At the r2SCAN meta-GGA level, MgCdZn3Te5 [Imm2] shows a me* of 0.13 m0.

At the HSE12 level, ordered Zn₀.₅Hg₀.₅GeP₁.₅As₀.₅ [P1, triclinic] shows a me* of 0.10 m0.

According to GGA-PBEsol, Mg1 Ni1 O3 [R3̄, rhombohedral] (remark: doubtful) has a me* of 3.76 m0.

At the TPSS level, Rb3TlTa2S2Br10 [Pmm2] shows a me* of 1.21 m0.

At the r2SCAN meta-GGA level, Ba2 Bi1 Li2 Sb1 [Imma, orthorhombic] (remark: doubtful) shows a me* of 0.58 m0.

At the GGA-PBEsol level, Br3 K2 Rb1 [P3̄m1, trigonal] shows a me* of 0.37 m0.

According to MS-PBEl, N3 W1 Y1 [C2/m, monoclinic] has a me* of 0.42 m0.

At the r2SCAN meta-GGA level, AgBC4PN3 [R3m] shows a me* of 3.06 m0.

At the BEEF-vdW level, an ultrathin sheet of Cr1 F6 Ge2 [P1̄, triclinic] (1-layer) (remark: doubtful) shows a me* of 4.62 m0.

According to GGA-PBEsol, Ba2 Ca2 O1 P2 [I4/mmm, tetragonal] has a me* of 0.16 m0.

At the r2SCAN+D3(BJ) level, a sheet of Y2CI2 [P-3m1] (3 layers) shows a me* of 0.36 m0.

According to PBEsol+U, K2Li3AgV2O8 [P-4] has a me* of 1.44 m0.